First-principles data

chromium(III) chloride, nanosheet by MS2 → ionization potential 7.28 eV
Sn2SeS3, sheet, +3% biaxial strain in its plane by revPBE → ionization potential 6.65 eV
BiSbS3, nanosheet, -0.75% in-plane uniaxial strain perpendicular to the shortest lattice vector by GGA-PBEsol (remark: doubtful) → ionization potential 6.02 eV
Sn3SSe3Te2, sheet by r²SCAN (remark: doubtful) → ionization potential 5.79 eV
bismuth selenide, nanosheet by vdW-DF → ionization potential 6.19 eV
W3S4Se2, nanosheet, biaxial in-plane strain ε = +3% by GGA-PBEsol (remark: doubtful) → ionization potential 5.21 eV
InGaS2, nanosheet, at the lattice parameters of InGaSe2 by PBE0@PBE (remark: doubtful) → ionization potential 6.99 eV
PtO2, sheet, -1.6% biaxial strain in its plane by PW91 → ionization potential 7.26 eV
Ge2PBr, nanosheet, biaxial in-plane strain ε = +2% by GGA-PBEsol → ionization potential 5.46 eV
MgZnCl4, nanosheet by GGA-PBE → ionization potential 8.08 eV
Ti2S3Se, nanosheet, +2% uniaxial strain along the shortest lattice vector by GGA-PBE (remark: doubtful) → ionization potential 6.54 eV
InGaSe2, nanosheet, uniaxial strain of +2% parallel to the shortest primitive vector, no Poisson relaxation by GGA-PBEsol (remark: doubtful) → ionization potential 6.00 eV
zinc oxide, nanosheet, biaxial in-plane strain ε = +0.75% by r²SCAN → ionization potential 4.35 eV
Hf2Ti2S4TeSe3, nanosheet, +0.75% uniaxial strain along the shortest lattice vector by DFT-LDA (remark: doubtful) → ionization potential 5.62 eV
antimony trisulfide, nanosheet by PBE0@PBE → ionization potential 6.00 eV
carbon, nanosheet, +4% in-plane uniaxial strain perpendicular to the shortest lattice vector by AM05 → ionization potential 4.36 eV
Ge2Bi3SbTe8, nanosheet, biaxial in-plane strain ε = -1.5% by r²SCAN → ionization potential 5.08 eV
Hf2S3Se, nanosheet, +1.5% in-plane uniaxial strain perpendicular to the shortest lattice vector by GGA-PBE → ionization potential 6.01 eV
Bi2Sb4Te9, nanosheet, biaxial in-plane strain ε = -2% by GGA-PBE → ionization potential 4.98 eV
bismuth sulfide, nanosheet by HSE → ionization potential 6.42 eV
Sn2PtS4Se2, nanosheet, biaxial in-plane strain ε = -1.6% by r²SCAN → ionization potential 6.44 eV
WMoO6, sheet, +1.5% biaxial strain in its plane by r²SCAN (remark: doubtful) → ionization potential 9.18 eV
cadmium iodide, nanosheet by r²SCAN → ionization potential 6.69 eV
YInTe2Cl2, nanosheet by HSE06@PBE (remark: doubtful) → ionization potential 6.20 eV
Ga4Se3S, nanosheet by LAK (remark: doubtful) → ionization potential 6.25 eV
W2Se3Te, nanosheet by GGA-PBE (remark: doubtful) → ionization potential 4.75 eV
ZnPbO2, nanosheet by GGA-PBEsol (remark: doubtful) → ionization potential 3.95 eV
SnYSbTe4, nanosheet by HSE03 (remark: doubtful) → ionization potential 6.10 eV
antimony telluride, nanosheet by LAK → ionization potential 5.13 eV
MnBiSbTe4, nanosheet, biaxial in-plane strain ε = +3.6% by r2SCAN+rVV10 → ionization potential 5.10 eV
PbFI, sheet by GGA-PBE → ionization potential 6.57 eV
GeSb2Te4, sheet by SCAN (remark: doubtful) → ionization potential 5.29 eV